Simulation summary

At the DFT-HSE06 level, CaAgSe$_{2}$O$_{6}$ [C2/c, no. 15] shows a calculated band gap of 2.2 eV.

At the DFT-r2SCAN level, SmRhGe [Pnma] shows an elastic constant (C11) of 192 GPa, an elastic constant (C12) of 72.9 GPa, an elastic constant (C13) of 91.0 GPa, an elastic constant (C22) of 195 GPa, an elastic constant (C23) of 108 GPa and an elastic constant (C33) of 139 GPa.

According to r2SCAN+rVV10 shifted to the HSE06 gap, PaLa$_{2}$Rb$_{2}$Se$_{6}$ [C2/m, no. 12] has a refractive index at long wavelengths of 2.14, an electronic permittivity of 4.57, a refractive index at 589 nm of 2.29, a birefringence at long wavelengths of 0.169, a birefringence at 589 nm of 0.277 and an onset of direct absorption at 1 per μm of 2.22 eV.

At the DFT-HSE06 level, ULaRbS$_{4}$ [Imma, no. 74] shows a calculated band gap of 2.5 eV.

At the r2SCAN+rVV10 level, C$_{14}$H$_{6}$CaCuN$_{2}$O$_{8}$ [P2$_{1}$/c, no. 14] shows an elastic constant (C11) of 31.1 GPa, an elastic constant (C12) of 19.1 GPa, an elastic constant (C13) of 25.9 GPa, an elastic constant (C22) of 94.0 GPa, an elastic constant (C23) of 13.0 GPa and an elastic constant (C33) of 32.8 GPa.

According to DFT-r2SCAN, Al$_{3}$Ir$_{2}$FeZrHf$_{2}$ [Cm, no. 8] has a magnetic moment of 0.0 μB/atom.

At the DFT-r2SCAN level, Y6Ag5Bi [Immm] shows a formation energy of -0.4 eV/atom.

At the r2SCAN+U level, MgFeVP$_{4}$O$_{14}$ [P1, no. 1] shows an energy above hull of 30 meV/atom and a density of 3.09 g/cm³.

At the DFT-r2SCAN level, SnYLa [I4/mmm, no. 139] shows a states at Fermi level with spin-orbit coupling of 0.56 per eV per atom.

At the DFT-r2SCAN level, RuFeYB$_{2}$ [I$\bar{4}$m2, no. 119] shows a reflectance (450 nm) of 46 %, a reflectance (550 nm) of 47 %, a reflectance (633 nm) of 45 % and a reflectance (650 nm) of 45 %.

At the r2SCAN+rVV10 level, SnGaSe$_{3}$ [Cmc2$_{1}$, no. 36] shows a daylight through a 10 nm film of 48 %, a width of hyperbolic range of 0.37 eV and a mean interband ε2 from 800 to 2500 nm of 2.5.

According to DFT-r2SCAN, UPa$_{3}$Cs$_{2}$O$_{12}$ [R$\bar{3}$m, no. 166] has a field gradient Vzz (Cs) of 0.27 ×10²¹ V/m², a field gradient's asymmetry (Cs) of 0.00, a quadrupole coupling size (Cs) of 0.023 MHz and a highest NQR line (Cs) of 0.005 MHz.